DFT results

Task: estimate the DFT (PBEsol) result for the (100) surface plane of monoclinic Al3Cu3Ru4 (C2/m, #12) (thickness t = 21.8 Å).
Answer: work function 4.08 eV

Q: What does rev-vdW-DF2 give for the (010) surface plane of monoclinic CGe3Si3Sn (Cm, #8) (thickness t = 5.7 Å)?
A: The work function is 4.63 eV.

Task: estimate the DFT (PBEsol) result for the (110) surface of Hf2ZrTi2N5 (I4/mmm) (8.8 Å film).
Answer: work function 2.32 eV

Q: What does r²SCAN+rVV10 give for a nanosheet of monoclinic S4TaW (Cm, #8) (2-layer slab)?
A: The work function is 6.04 eV.

Q: What does DFT (PBEsol) give for the (110) surface plane of tetragonal Ru2TaTi (P4/mmm, #123) (thickness t = 8.7 Å)?
A: The work function is 4.67 eV.

Experimentally, O3Ti2 (R-3c) has a work function of 3.9 eV (single crystal, (10-12) face, UHV cleaved).
Task: estimate the DFT (PBE) result for the (0001) surface plane of corundum-type O3Ti2 (R-3c, #167) (thickness t = 4.6 Å).
Answer: work function 3.28 eV

Task: estimate the DFT-LDA result for the (001) surface plane of cubic CdO (Fm-3m, #225) (thickness t = 4.7 Å) (remark: doubtful).
Answer: work function 5.36 eV

Q: What does DFT (PBEsol) give for the (100) surface plane of tetragonal As2FeRbZr (I-4m2, #119) (thickness t = 6.3 Å)?
A: The work function is 3.65 eV.